Simulation summary

Compound & Symmetry & Case & Method & Result \\
\hline
LiCaMgSiN3 & C2/m & (110) surface, ending in N over LiCa, from the bulk band edges & DFT-r2SCAN & ionization energy 3.75 eV \\
SrCu2Ge2 & I4/mmm & (001) surface, ending in Ge over 2 Cu & DFT-r2SCAN & electron work function 4.67 eV \\